Calculated properties

At the r2SCAN on HSE06 geometries level, interstitial O in 4H-SiC (P63mc) (4H polytype, charge -1, spin 1/2, about Cs symmetry, nucleus: C with 4 Si at 1.86 to 1.87 Å, 1.86 Å from the atom with the most spin, mean of 2 alike) (remark: this charge is never the stable one; probably depends on the cell's size) shows a net spin on the atom (in its Voronoi cell) of 0.028 electrons.

At the scalar-relativistic Hartree-Fock level, an isolated neutral Cd–Te atom pair (head-on approach along the lowest potential curve found, at the stated c.m. energy) (remark: not checked against measurements) shows a distance of closest approach (at 1 eV) of 2.290 Å, a distance of closest approach (at 3 eV) of 2.083 Å, a distance of closest approach (at 10 eV) of 1.801 Å, a distance of closest approach (at 30 eV) of 1.530 Å, a distance of closest approach (at 100 eV) of 1.242 Å and a distance of closest approach (at 300 eV) of 0.996 Å.

At the ωB97M(2)//PBE0-D3(BJ) level, the gas-phase reaction InH3(NH2Me) → InH3 + MeNH2 (remark: this method missed its lab check) shows a bond dissociation enthalpy at 298 K of 85.9 kJ/mol.

According to DFT (r2SCAN), SiGe:P (F-43m, N_P = 3.7×10²⁰ cm⁻³, 1.56% of Ge sites) (chemically ordered alloy, periodic neutral impurities, r2SCAN lattice of the undoped host, spin-orbit coupling neglected) (remark: the same calculation in HSE06 missed its lab check) has an optical effective mass (undoped host with as many electrons in rigid bands) of 0.333 m_e and a unscreened plasma energy (undoped host with as many electrons in rigid bands) of 1.23 eV.